Simulation summary

Ti3Nd2BaO10 (space group P21/m, #11) / HSE06 (remark: it relaxed far from the starting structure) / optical dielectric constant: 4.48
Ba3MgNb2O9 (space group P-3m1) / RPBE / optical dielectric constant: 4.77